Computed values

When an unsupported 8-cation-layer (011) slab cleaved from ferroelectric o-ZrO₂ (Pca21) (c as the polar axis, uptake of 1 H₂O per surface plus transfer of 1 H⁺ from the positive to the negative surface, cell area 38 Å²) is calculated with r2SCAN+rVV10 (remark: the same calculation in HSE06 missed its lab check; sensitive to the arrangement of H; the k-mesh can miss a band edge), the bulk-referenced ionization potential of the positively polarized surface is 7.25 eV and the ionization energy from the bulk VBM at the negative polar surface is 7.13 eV.